Simulation summary

| Compound | Symmetry | System | Functional | Remark | Result |
|---|---|---|---|---|---|
| hexagonal GaN | - | complex of calcium at the gallium position and arsenic at the nitrogen position (Ca(Ga)–As(N)), charge 0, spin 1/2, about C3v symmetry, nucleus: N with 3 Ga at 1.88 to 1.91 Å and 1 Ca at 2.19 Å, 3.52 Å from the atom with the most spin, mean of 3 alike | HSE06 | - | net p spin on the atom (in its PAW sphere) 0.013 electrons |
| ZrO2(-111) (monoclinic, hydroxylated, bridging OH at 4.5 nm⁻²) | - | C atom (bonded to 2 H, N and C; one of 4 alike) of intact adsorbed Zr(NEtMe)4, coverage = 0.75/nm2 | r²SCAN+rVV10 | a bond of the surface opens | shortest bond length C-H 1.09 Å; longest bond length C-H 1.11 Å; bond length C-N 1.47 Å; bond length C-C 1.52 Å; height above the adsorbate-free surface's top heavy atom 1.6 Å |
| the aqueous cleavage of the Ge-O bond of Ge(GeH3)2(OH)-OGeH3 (a cluster model of germanium's native oxide) by HCl | - | 3 further explicit waters, etchant at 1 mol/L, its parts already together, associative path | r²SCAN-D4/SMD//B3LYP-D4 | this method missed its lab check | Gibbs energy barrier at 25 °C (largest rise from the reactants or any minimum reached first) 20.6 kJ/mol; log10 of the Eyring rate per bond in s⁻¹ (25 °C, 1 mol/L of preassociated etchant) 9.2 |
| H/InN(0001), with the reaction site excluded from the H coverage | - | reaction GaCl(g) + NH2* → NH(GaHCl)* (insertion in a surface bond) at a surface In atom, three out of four top-layer atoms carry H, as does an In next to the site, 1.30 nm² simulation cell | rev-vdW-DF2//r²SCAN+rVV10 | not checked against measurements; other bonds change too; the surface rearranged as it relaxed | activation barrier (from the start of the path) 2.78 eV; transition-state energy (relative to the separated reactants) 1.19 eV; reverse barrier 1.89 eV |
| a 3-atom Nb cluster on bare wurtzite ZnO(10-10) | - | lowest form found, unreacted with the surface | rev-vdW-DF2 | the same calculation in r2SCAN+rVV10 missed its lab check; rests on an intact structure that is metastable against reacting with the surface; the program warned about an electronic state; the flat form isn't level | binding energy per atom against free atoms (positive if bound) 5.42 eV |
| amorphous In-Ga-Zn oxide (In:Ga:Zn = 3:1:2) | - | O atom (bonded to 2 In and 2 Zn; 2.72 Å from the defect) at interstitial H (charge -1; as a hydroxyl; nearest metals Ga at 2.3 Å, Zn at 2.5 Å, In at 2.6 Å, In at 2.8 Å and Zn at 2.8 Å) | LAK on r²SCAN geometries | such values missed their lab check; a learned potential made the glass; it may ionize in a larger cell; metals trap two of the electrons, and in HSE06 such forms are almost never as stable as charge +1 | quadrupole coupling C_Q of ¹⁷O -2.07 MHz |
| HfZrO4 | Pc | S on O's site, on the O site with 2 Hf + 2 Zr neighbours at a mean 2.19 Å, net spin 1 μB at charge +5 and 0 μB at charge +4, in a metastable form at charge +4 | DD-r²SCAN | it has rearranged away from the named sites; one charge is never the lowest (negative U); an unsure charge correction; a lower structure may be missing; such values missed their lab check | vertical emission energy if radiative (electron capture at charge +5) 2.57 eV |
| polar orthorhombic (Pca21) Hf0.5Zr0.5O2 with Sr on 6.25% of the cation sites and compensating vacancies on 3.12% of the O sites | - | (001) film at -2% biaxial strain, one quasi-random Hf15Zr15Sr2O62 cell, lowest unconstrained path found for polarization reversal in 32 formula units | PBEsol | not checked against measurements; the path passes a structure below both polar states | switching barrier 12.4 meV per formula unit |